At the transition-state theory on ωB97M-V//r2SCAN+rVV10 level, MoO2Cl2 adsorbed on a full inhibitor layer of butanethiol (bound by BuSH → C4H9S* + H*; 0.7 per nm²) on dried a-SiO2 with strained, exposed Si sites and 1.4 free OH/nm² (1.45 nm² surface unit cell) (remark: not checked against measurements; one patch of a glass that a learned potential made; the slab has a lower form; with estimated vibrations) shows a Arrhenius activation energy of molecular desorption (400 °C) of 0.59 eV, a log10 of the rate constant of molecular desorption in s⁻¹ (250 °C) of 10.7, a log10 of the rate constant of molecular desorption in s⁻¹ (400 °C) of 12.0 and a log10 of the rate constant of molecular desorption in s⁻¹ (550 °C) of 12.8.